Calculated properties

Compound, Space group, Case, Functional, Remark, Result
AlAs₂B, R3m, +1% biaxial strain in the (0001) plane, PBEsol, -, minimum optical phonon frequency ω_min at the Γ point (imaginary modes negative) 85.70 cm⁻¹; direction-averaged lattice contribution to the thermal conductivity at 300 K 53.45 W/(m K); phonon thermal conductivity κ_ph in the plane normal to c at 300 K 56.56 W/(m K); lattice contribution to the c-axis thermal conductivity at 300 K 47.22 W/(m K); average lattice thermal conductivity of the isotopically pure crystal at 300 K 54.01 W/(m K)
BBr₂KO₃Zn₂, R32, -, PBEsol, -, static k value 5
LiRuF₆ (lithium ruthenium fluoride), R-3, -, HSE06, -, minimum optical phonon frequency ω_min at the Γ point (imaginary modes negative) 54.26 cm⁻¹
Br₄Cl₂Cs₃Rb₃, C2, -, HSE12, doubtful, hole conductivity effective mass (directional harmonic mean) 1.969 m0